DFT results

transition-state theory on r2SCAN+rVV10 predicts that the reaction C3H9OSi* + H2 → C3H10OSi + H* at a full inhibitor layer of (dimethylamino)trimethylsilane (bound by SiMe3(NMe2) + H* → SiC3H9* + C2H7N; 3.9 per nm²) on amorphous Ta2O5 surface with an OH density of 4.7 nm⁻² (in-plane cell area 1.27 nm², pressure of the gas 10 Pa) (remark: this method missed its lab check on layers' densities and losses; one patch of a glass that a learned potential made; the slab has a lower form) has a Arrhenius activation energy of the reaction from the adsorbed state (250 °C) of 1.58 eV, a log10 of the prefactor of the reaction from the adsorbed state in s⁻¹ (250 °C) of 9.6, a log10 of the rate constant of the reaction from the adsorbed state in s⁻¹ (250 °C) of -5.7 and a log10 of the reaction probability per collision (250 °C) of -18.3.
r2SCAN + T-matrix and Boltzmann transport predicts that interstitial Li (Li_{i}) in GaAs (N_defect = 1e20 cm^-3, charge state +1, free-carrier scattering omitted) (remark: this method missed its lab check on dopants that give free carriers; the defect's scattering is probably a little low) has a reduction of the lattice thermal conductivity at 300 K of 16 % and an added thermal resistivity at 300 K of 4.6 m K/kW.
DFT-LDA gives wurtzite AlN with B on 16.7% of the cation sites ((0001) film at -2% biaxial strain, one quasi-random Al40B8N48 cell, uniform polarization reversal through the layered hexagonal structure) a spontaneous polarization (half the charge switched along c) of 154.6 μC/cm².
rev-vdW-DF2 gives TiI2* on Si-terminated TiSi2(021) (C49 phase, cell with a < c < b) a shortest bond from adsorbate Ti to surface Si of 2.50 Å, a shortest bond from adsorbate Ti to surface Ti of 2.93 Å, a shortest bond from adsorbate I to surface Ti of 3.11 Å, a shortest bond from adsorbate I to surface Si of 3.06 Å and a longest Ti-I bond length within the adsorbate of 2.85 Å.
LAK on r2SCAN geometries predicts that a Ga atom (bonded to 4 O at 1.85 to 1.89 Å) in amorphous In-Ga-Zn oxide (In:Ga:Zn = 2:2:1) (defect-free, quenched sample 7) (remark: such values missed their lab check; a learned potential made the glass) has a quadrupole coupling C_Q of ⁷¹Ga of 25.1 MHz.
r2SCAN+rVV10 gives the band of the bend of OH bonded to Si (mixed with the rock of NH2 bonded to Si; the 3rd highest in wavenumber of 3 such; one mode per cell) on amorphous Si2N2O surface terminated with 1.7 NH2, 3.4 OH and 3.4 NH groups per nm² (cell covering 1.2 square nanometres) (remark: such values missed their lab check in r2SCAN+rVV10; one small patch, and a learned potential made the glass) a harmonic wavenumber of 851 cm-1.
RPBE//r2SCAN+rVV10 predicts that the ligand transfer F* + SiCl3(CH3) → Cl* + SiFCl2(CH3), which hands Cl to a top Hf atom (originally bonded to 5 F and 3 O) on fluorinated (-111)-oriented slab of monoclinic HfO2 with 18.3 × 10¹⁴ fluorine atoms per cm² (simulation cell with a 1.31 nm² cross-section parallel to the surface) (remark: not checked against measurements; the product has a lower form; the starting site has a lower form; the surface is metastable, as it has a lower form) has a reaction energy (from the separated reactants to the separated products) of 1.17 eV and a desorption energy of the gaseous product of -0.09 eV.
RPBE gives Hf on Al's site paired with one Al vacancy in HfAl in Cmcm, No. 63 (remark: the same calculation in r2SCAN missed its lab check on diffusion in compounds) a migration barrier (along a) of 1.26 eV, an activation energy of diffusion, formation plus migration (along a, stoichiometric crystal at 300 °C) of 4.24 eV, a migration barrier (along c) of 0.85 eV and an activation energy of diffusion, formation plus migration (along c, stoichiometric crystal at 300 °C) of 3.83 eV.
DFT (PBEsol) predicts that a free-standing 2.96 nm thick (100) film of CoAl in Pm-3m, No. 221 (21 atomic planes, both outermost planes Al, [010] transport at 300 K, from projections onto atom-centered spheres) has a share of the ballistic conductance (layer 1 from the top, Al) of 1.4 %, a share of the ballistic conductance (layer 2 from the top, Co) of 12.6 %, a share of the ballistic conductance (layer 3 from the top, Al) of 0.5 %, a share of the ballistic conductance (layer 4 from the top, Co) of 10.3 %, a share of the ballistic conductance (layer 5 from the top, Al) of 0.4 % and a share of the ballistic conductance (layer 6 from the top, Co) of 8.4 %.
r2SCAN meta-GGA predicts that a Zn atom (bonded to 4 O; 3.91 Å from the defect) at an O vacancy holding two H (charge 0; as two H on metals; the missing O was bonded to 2 In, 1 Ga and 1 Zn; nearest metals Ga at 1.8 Å, In at 2.2 Å, In at 2.3 Å, Zn at 2.3 Å and In at 3.6 Å) in melt-quenched amorphous InGaZnO4 (quench rate 270 K/ps) (remark: not checked against measurements; a learned potential made the glass; with the core hole its sign may differ) has an initial-state Zn 1s binding-energy shift (relative to its element's mean in the defect-free film) of 0.09 eV and an initial-state Zn 1s binding-energy shift (relative to the same atom without the defect) of 0.31 eV.
ωB97M-V/SMD//B3LYP-D4 with no outer waters predicts that aqueous [Cu(CH2N5)(OH)]⁻ (linear, singlet, ligand bound by 1 ring N; ligand, in any protonation state: 5-aminotetrazolate) has a HOMO energy of -8.600 eV, a LUMO energy (may be a diffuse state) of 0.926 eV, a continuum solvation energy of -264.2 kJ/mol and a dipole moment (about the center of mass) of 6.94 D.
rev-vdW-DF2//r2SCAN+rVV10 predicts that the ligand transfer F* + Si(CH3)4 → CH3* + SiF(CH3)3, which hands CH3 to the added Al atom (originally bonded to 5 F) on α-AlF3(01-12) with an added AlF3 monomer (simulation cell with a 1.92 nm² cross-section parallel to the surface) (remark: r2SCAN+rVV10 missed its lab check on barriers; a higher saddle may lie on the way; the barrier may be largely the molecule's release from another site; the product has a lower form) has an overall barrier (largest rise from any state to a later one, desorption included) of 1.38 eV.
rev-vdW-DF2//r2SCAN+rVV10 predicts that the etch step (*Si)2SiF2 + F2(g) → (*Si)SiF3 + *SiF (F2 breaking the Si-Si back bond; once the site has reacted with 1 F2) on Si(111) capped by a monolayer of F, one on each topmost Si (simulation cell with a 1.15 nm² cross-section parallel to the surface) (remark: not checked against measurements; an adsorbed atom ends beneath the surface; an adsorbed atom starts beneath the surface) has a reaction energy (from the separated reactants to the product, at the best site found) of -7.11 eV.
r2SCAN-D4//ωB97X-D3(BJ) predicts that the gas-phase reaction CH3CH2SH + Si(OH)3(Si(OH)3) → SiH(OH)3 + Si(OH)3(SCH2CH3) (second reactant: a molecular model of an oxygen vacancy, which is an Si-Si bond; surface modeled: silica) (remark: not checked against measurements) has a reaction enthalpy at 298 K of -81.3 kJ/mol.
ωB97M-V/SMD//B3LYP-D4 predicts that the reaction in which Br2 in water oxidizes the indium–phosphorus bond of the InP model cluster InCl2(H2O)-PH2 (3 additional explicit water molecules, 1 M etchant, stepwise oxidation) (remark: this method missed its lab check; the vibrations don't confirm a saddle; includes the metal's uptake of water; the metal may hold too few waters) has a Gibbs energy of the second transition state relative to the separated reactants (In-P breaks, 25 °C) of -150.1 kJ/mol.
rev-vdW-DF2//r2SCAN+rVV10 predicts that the reaction MoO2Cl2 → MoO2Cl* + Cl* (dissociative adsorption) on bare hexagonal La2O3(0001) (cell cross-section 1.20 nm² parallel to the surface) (remark: not checked against measurements) has an adsorption energy before reaction (negative if bound) of -2.21 eV and a reaction energy (from the separated reactants to the product) of -2.71 eV.